Computed values

## NH2-terminated α-cristobalite SiO2(101) (4.9 NH2/nm²), surface Si atom (bonded to 3 O, and to O of the adsorbate; 1.6 Å below the adsorbate-free surface's top heavy atom) beside reacted CO (turned into CH2NO (with NH2 from the slab, on Si)), coverage 0.61 per nm²
r2SCAN on r2SCAN+rVV10 geometries results
remark: one of several forms of this termination; the surface is metastable, as it has a lower form; other products may be lower
ground-state q_Bader(Si): 3.23 e
Bader charge on Si in the core-hole state, including the charge of the hole: 3.50 e

## 4H-silicon carbide (P6_3mc, hexagonal), F_i-B_C, 4H polytype, charge +2, on the C site with 4 Si at 1.89 Å
DFT-r2SCAN results
average Bader charge of 2 Si atoms 3.4 Å from the defect center: 2.75 e
net atomic charge from Bader analysis for one Si atom 4.8 Å from the center of the defect: 2.72 e
net atomic charge from Bader analysis for one C atom 4.8 Å from the center of the defect: -2.73 e

## β-silicon nitride, Hf_Si-Hf_Si, charge -2
DFT-r2SCAN results
net atomic charge from Bader analysis for one Si atom 4.0 Å from the center of the defect: 3.08 e
net atomic charge from Bader analysis for one Si atom 4.1 Å from the center of the defect: 3.08 e
net atomic charge from Bader analysis for one N atom 4.2 Å from the center of the defect: -2.31 e

## p(2×2) asymmetric-dimer phase of clean Si0.5Ge0.5(100), surface Si atom (bonded to Si and 2 Ge, and to F of the adsorbate; 0.5 Å below the adsorbate-free surface's top heavy atom) beside reacted F2 (split into 2 × F (on Si)), coverage 0.82 per nm²
r2SCAN on r2SCAN+rVV10 geometries results
remark: one random arrangement of the alloy; other products may be lower
ground-state q_Bader(Si): 0.95 e
Bader charge on Si in the core-hole state, including the charge of the hole: 0.21 e